{"formula": "VPdCuP2", "sg": "Pnma", "xc": "r2SCAN+rVV10", "V/N [Å3/atom]": 13.5}